Calculated properties

When a lead-on-silver substitution (next to 2 Ag, 6 Ca and 1 Sr) in ordered Sr0.25Ca0.75Ag in Pmm2 (1 in 16) is calculated with r2SCAN+SOC, the mean density of states in a window of roughly ±0.4 eV centred on EF is 0.530 states/eV per atom.
When a neutral vacancy on the carbon sublattice in Y4C2Te in P21/m (28-atom cell) is calculated with r2SCAN, the mean outward relaxation of the nearest neighbours around the defect is 0.120 angstrom and the largest displacement of a host atom is 0.181 angstrom.
We ran r2SCAN+SOC on a neutral gold antisite on the tin site (site 3 of 3) in AuCu6Sn5 in P-6m2 (36-atom cell, from the pure elements) (remark: doubtful: it includes the strain energy of another functional's geometry) and found that its E_form is 0.4 eV.
When the (101) surface plane of CaCl2 in P42/mnm (6.9 Å film) is calculated with PET-OMAD-S (machine-learned potential), the surface energy is 0.3 J/m^2.